Simulation summary

orthorhombic chromium(II) iodide, ultrathin sheet, 4 layers
functional: LDA
remark: doubtful
magnetic moment per atom: 1.3 μ_B/atom

TaW₂ (Fmmm), (001) face, 6.8 Å film
functional: PBE
WF: 4.9 eV

HfZrTaSe₆ (Cm), ultrathin sheet, 1 layer
functional: optB88-vdW
remark: doubtful: it includes the strain energy of another functional's geometry
E_f: -1.1 eV per atom

SrAu₂As₂ (P4/nmm), (100) face, 4.5 Å film
functional: revPBE+D3(BJ)
density of states within about 0.2 eV of the Fermi energy: 0.434 states/eV per atom

Au3AsS3 (R3c)
functional: PET-MAD-S 1.6 (machine-learned potential)
E_f: -0.1 eV per atom

In₂GaSe₃ (P1), ultrathin sheet, 2 layers
functional: HSE06@PBE
calculated bandgap: 1.9 eV

Sc3In2N5 (Immm), (010) surface, 9.2 Å film
functional: PBE
ionization energy: 4.0 eV

silica (SiO₂) (Pna2₁), (100) face, 10.2 Å film
functional: PBE
calculated bandgap: 2.4 eV
experiment: bulk SiO2 (amorphous, fused silica): band gap 8.9 eV

In₃As₂Sb (P3m1)
functional: PBEsol
volume: 30 Å3/atom

TaMoN₂ (P-3m1)
functional: PBEsol
wavenumber of the lowest-lying optical phonon at the Brillouin zone centre (negative if imaginary): 172.4 cm⁻¹

Al2S3 (R-3c), neutral S-on-Al antisite, 30-atom cell
functional: r²SCAN
remark: doubtful
calculated width of the largest electronic gap close to EF: 0.459 eV
experiment: undoped Al2S3 (wurtzite): band gap 4.1 eV (298 K)

ordered Ta₀.₅Nb₀.₅N (P-6m2), (11-20) face, 4.4 Å film
functional: PET-OMat-S (machine-learned potential)
surface energy: 2.6 J/m2

Al3InGa2As6 (P1)
functional: r²SCAN
me*: 0.10 mₑ

Cd₅HgSe₂Te₄ (P3m1), Cl atom occupying a Se lattice site (Cl_Se) (site 2 of 2), 1 in 6
functional: PBE
remark: doubtful: the moment doesn't fit the electron count, so bands are partly filled on this k-mesh
net μ_spin per cell: 0.546 μB
largest local magnetic moment (spin contribution): 0.033 μB

ordered Ga₀.₂₅Al₀.₇₅N (P-43m), neutral H interstitial defect (Hᵢ), 32-atom cell, from the pure elements
functional: r2SCAN+rVV10
remark: doubtful: it includes the strain energy of another functional's geometry
formation enthalpy: 3.7 eV

alpha-gallium telluride, ultrathin sheet, 2 layers
functional: PBE+D3(BJ)
electron affinity χ: 3.7 eV